Simulation summary

According to rev-vdW-DF2, the decomposition of surface-bound MoO2I2 to surface-bound MoO2I and I on Mo(110) with 14.3 coadsorbed Zn atoms per nm² (1.12 nm² surface supercell) (remark: this method missed its lab check on clean surfaces' barriers; an adsorbed state may be short-lived; it may split as it lands) has an activation barrier from the adsorbed reactant of 0.03 eV.

At the RPBE//rev-vdW-DF2 level, Al(C2H5)2F* splitting into Al(C2H5)F* and C2H5* on the (110) facet of D0₂₃-ZrAl3, Al-terminated shows an activation barrier from the adsorbed reactant of 0.00 eV and an energy of the transition state relative to the gas-phase reactant of -0.71 eV.

According to rev-vdW-DF2, the reaction Mo(CH3NCH2)(N(CH3)2)* → Mo(N(CH3)2)* + CH3NCH2* on Si-terminated Mo5Si3(110) (remark: this method missed its lab check) has an activation barrier from the adsorbed reactant of 1.02 eV.

At the r2SCAN+rVV10//rev-vdW-DF2 level, the reaction CH3OH* → CH2OH* + H* on Rh(211) precovered with 1.7 hfac per nm² (1.78 nm² cell, hfac: hexafluoroacetylacetonate) (remark: the same calculation in rev-vdW-DF2 missed its lab check on clean surfaces' barriers; the layer has a lower arrangement that the search missed; the layer rearranges into a higher form than its reference, and a lower one may exist; the search may have missed a lower arrangement of the layer; the slab's lower magnetic state isn't used) shows an activation barrier from the adsorbed reactant of 0.48 eV and a reverse activation barrier from the separately adsorbed products of 0.60 eV.

According to RPBE//rev-vdW-DF2, SiH3Cl(ads) → SiH2Cl(ads) + H(ads) on Si-terminated CoSi2(111), CH2CHCH2-precovered at 6.3 nm⁻² (1.12 nm² surface supercell) (remark: the surface itself rearranges; the barrier may be too high, as the path starts above the reactants' lowest state; the layer rearranges into a higher form than its reference, and a lower one may exist; the search may have missed a lower arrangement of the layer; a lower path may have been missed; DFT didn't follow the whole path; the reactant is unbound in this method, so this means little) has an activation barrier from the adsorbed reactant of 2.76 eV.

According to optB88-vdW//rev-vdW-DF2, the Zn(C2H5)2Cl* fragmentation step giving Zn(C2H5)Cl* + C2H5* on an W(110) slab (remark: the same calculation in rev-vdW-DF2 missed its lab check; a bond is so stretched that an adsorbate may be little more than its pieces; the path may not begin at the reactant's pose; a reactant or product has no intact minimum; further bonds break past the saddle) has an activation barrier from the adsorbed reactant of 0.02 eV.

At the optB88-vdW//rev-vdW-DF2 level, adsorbed Al(CH3)3 splitting into adsorbed Al(CH3)2 and CH3 on θ-CuAl2(101) (Al/Cu-terminated) (remark: the same calculation in rev-vdW-DF2 missed its lab check; it probably has a faster way to split) shows an activation barrier from the adsorbed reactant of 0.01 eV and an energy of the transition state relative to the gas-phase reactant of -0.89 eV.

According to RPBE//rev-vdW-DF2, the reaction Ir(cod)(Cp)* → Ir(cyclo[CCH2CH2CHCHCH2CH2CH])(Cp)* + H* on Ir(211) precovered with 1.6 (Cp) per nm² (1.82 nm² cell, cod: 1,5-cyclooctadiene) (remark: an adsorbate's ring lies on the surface, and has nearly left its metal; the barrier may be far too high, as the path may not begin at the reactant's lowest pose; the reactant is unbound in this method, so this means little) has an activation barrier from the adsorbed reactant of 0.89 eV.